Calculated properties

AlN2Sc (P3m1, no. 156), neutral O_i, 36-atom cell, μi = μi(pure element) by DFT-PBEsol → E_f -0.65 eV